DFT results

## barium lanthanum tin oxide BaLa2SnO6 (P21/c, #14), vanadium substituting for tin, 1-in-4 replacement
r2SCAN meta-GGA results
net spin magnetization integrated over the cell: 1 Bohr magnetons
largest local spin magnetic moment μ_spin: 0.852 Bohr magnetons